DFT results

| formula | space group | case | theory | specific surface energy [J/m2] | measured |
|---|---|---|---|---|---|
| Cs6K7 | P6_3/mmc, hexagonal | (20-21)-oriented surface | r2SCAN+rVV10 | 0.12 | - |
| ordered ZnSnSb1.5P0.5 | C2, monoclinic | (111)-oriented surface | r²SCAN | 0.54 | - |
| V | Im-3m | (411) surface | PBEsol | 2.93 | V (bcc, Im-3m): mean surface energy 2.5 J/m² |
| ordered GaTe0.5S2.5 | P1, triclinic | (-111)-oriented surface | r2SCAN+rVV10 | 0.41 | - |